Computed values

compound, case, functional, remark, result
amorphous HfO2 with 6.7 F per nm², "reaction HfCp(NMe2)3 → Hf(C5H5)(NMe2)2* + NMe2* (HfCp(NMe2)3 = (cyclopentadienyl)tris(dimethylamido)hafnium), 1.19 nm² cell", HSE06-D3(BJ)//r2SCAN+rVV10, not checked against measurements; one patch of a glass that a learned potential made; the slab has a lower form, "ΔE, separated reactants → adsorbed products, annealed surface -2.61 eV"
Si-H-terminated α-cristobalite SiO₂(101) (4.9 groups/nm²), "reaction Si-H* + RuO4 → Si-(RuO4·H)*, 1.63 nm² supercell", ωB97M-V//r2SCAN+rVV10, not checked against measurements, adsorbed-product state energy with respect to the isolated reactants -4.50 eV
clean Ru(0001), "reaction Ru(tmm)(CO)3 → Ru(tmm)(CO)2* + CO* (Ru(tmm)(CO)3 = tricarbonyl(trimethylenemethane)ruthenium) at a full inhibitor layer of phenylphosphonic acid (bound by PhPO3H2 → PC6H6O3* + ½ H2; 1.9 per nm²), 1.57 nm² supercell", optB88-vdW//r2SCAN+rVV10, "not checked against measurements; the inhibitors move aside, over an unknown barrier", adsorbed-product state energy with respect to the isolated reactants -0.83 eV
TiN(111) fully covered by NH groups sitting where the next N atoms would be, "reaction N-H* + HfCp(NMe2)3 → N-Hf(NMe2)3* + CpH (HfCp(NMe2)3 = (cyclopentadienyl)tris(dimethylamido)hafnium), 0.93 nm² supercell", rev-vdW-DF2//r2SCAN+rVV10, not checked against measurements, "adsorbed-product state energy with respect to the isolated reactants -0.36 eV; reaction energy including product desorption, relative to the separated reactants 0.07 eV; product desorption energy 0.43 eV"